First-principles data

At the DFT (PBEsol) level, a Cu-on-Pt substitution in MnPt<sub>2</sub>Ag (P2/m) (substituted fraction x = 1/16) shows a density of states within about 0.4 eV of the Fermi energy of 0.655 states/eV per atom, a total magnetization of the cell of 0.000 μ_B and a highest spin magnetic moment among all atomic sites of 3.401 μ_B. At the DFT (PBEsol) level, SnSi2As4 (P-42m) shows a density of states within about 0.4 eV of the Fermi energy of 0.161 states/eV per atom. At the r2SCAN+SOC level, HgInCl (I4/mmm) shows a density of states within about 0.4 eV of the Fermi energy of 0.081 states/eV per atom. According to DFT (PBEsol), Sr<sub>4</sub>IrRuO<sub>8</sub> (Cmmm) has a density of states within about 0.4 eV of the Fermi energy of 0.406 states/eV per atom, a spin polarization near the Fermi level of -3.23 % and a highest spin magnetic moment among all atomic sites of 0.761 μ_B.